Calculated properties

According to DFT-PBEsol, NiPt5Cu4Ga2 (space group C2/m) has an E$_{f}$ of -0.35 eV/atom.
According to DFT-HSE06, La4RuAu (space group Cmmm) (remark: doubtful: it includes the strain energy of another functional's geometry) has an E$_{f}$ of -0.37 eV/atom.
According to PET-OMat-S (machine-learned potential), GaPd$_{8}$ (space group I4/mmm, tetragonal) has an E$_{f}$ of -0.22 eV/atom.
According to DFT-HSE06, AgPd$_{2}$Sc (space group P4/mmm, tetragonal) has an E$_{f}$ of -0.81 eV/atom.
According to optB88-vdW, CuPdScY (space group F$\bar{4}$3m, cubic) has an E$_{f}$ of -0.60 eV/atom.
According to DFT (LDA), BaPbO3 (space group Imma) has an E$_{f}$ of -2.16 eV/atom.
According to vdW-DF2, GaInSSe (space group Pmn2$_{1}$, orthorhombic) (remark: doubtful: it relaxed to a cell whose proportions differ from the given one's by over 8%) has an E$_{f}$ of -0.57 eV/atom.
According to DFT-PBEsol, AsGa$_{3}$In$_{2}$Sb$_{4}$ (space group Imm2, orthorhombic) has an E$_{f}$ of -0.11 eV/atom.
At the r2SCAN+D3(BJ) level, F$_{6}$SrTh (space group Fm$\bar{3}$m, cubic) shows an E$_{f}$ of -4.25 eV/atom.
According to DFT (LDA), PbAlBHfSe6 (space group R3) has an E$_{f}$ of -0.58 eV/atom.
At the DFT-PBEsol level, AlRu$_{3}$Ta$_{2}$ (space group Cmmm, orthorhombic) shows an E$_{f}$ of -0.53 eV/atom.
At the DFT-PBEsol level, B$_{3}$Ca$_{4}$N$_{6}$Na (space group Im$\bar{3}$m, cubic) shows an E$_{f}$ of -1.15 eV/atom.
At the DFT-HSE06 level, AlGe$_{2}$O$_{6}$Ta (space group Pmm2, orthorhombic) shows an E$_{f}$ of -2.10 eV/atom.
At the DFT (LDA) level, HfSiZr (space group Ima2, orthorhombic) (remark: doubtful: it includes the strain energy of another functional's geometry) shows an E$_{f}$ of -0.80 eV/atom.
At the vdW-DF2 level, AlInS$_{3}$ (space group R3m, rhombohedral) shows an E$_{f}$ of -1.01 eV/atom.
According to DFT-HSE06, As$_{2}$CsMg$_{4}$P (space group P4/mmm, tetragonal) has an E$_{f}$ of -0.77 eV/atom.